{"formula": "near-interface Si dangling bond with two O and one Si back-bonds at SiO₂ on Si(111)", "case": "1.4 Å into the amorphous SiO2 from interface 1, total charge 0, reaction: Si• + HF → Si-F + H", "xc": "HSE06 + transition-state theory with a kT/h prefactor", "remark": "one path at one site in one model; the released atom ends up bonded, not free; not checked against measurements", "log10(k_forward [s⁻¹]), ZPE included, at 125 °C": 11.0, "log10(k_forward [s⁻¹]), ZPE included, at 400 °C": 12.0}
{"formula": "monoclinic ZrO₂", "case": "Ti-vacancy pair (Ti_Zr–V_O), charge +2, on the O site with 3 Zr at 2.05 to 2.16 Å, atom: O with 1 Ti at 1.91 Å and 3 Zr at 2.17 to 2.33 Å, 1.9 Å from the defect", "xc": "r2SCAN", "QTAIM atomic charge of O in the ground state [e]": -1.27, "Bader charge difference Δq of O (defective minus pristine crystal) [e]": 0.09}
{"formula": "TiSi₂", "sg": "Cmcm", "case": "cleavage along the (110) plane, C49 structure, axes a < c < b, cut between atomic planes 0.70 Å apart, with Ti outermost on both sides", "xc": "r2SCAN", "remark": "not checked against measurements; r2SCAN probably overstates the clean faces' magnetism", "relaxed cleavage energy (sum over both faces, 1×1 cell) [J/m2]": 3.90, "unrelaxed work of separation (both surfaces combined) [J/m2]": 4.33, "maximum traction under rigid separation [GPa]": 28.9, "displacement jump at peak traction [angstrom]": 0.56, "rigid decohesion energy per bond crossing the cleavage plane [eV]": 0.67}
{"formula": "(2×1)-reconstructed Ge(100) surface with each dimer atom capped by a single H", "case": "ordered monolayer of the alkene C14H25F3 (Ge-H* + R-CH=CH2 → Ge-CH2CH2R*, R = 12,12,12-trifluorododecyl), 3.13 molecules per nm², 2 per cell", "xc": "optB88-vdW on rev-vdW-DF2 geometries", "remark": "this kind of calculation missed its lab check; such changes were mostly too negative", "coating-induced work function change Δφ from the vacuum level shift under flat-band conditions [eV]": 0.36}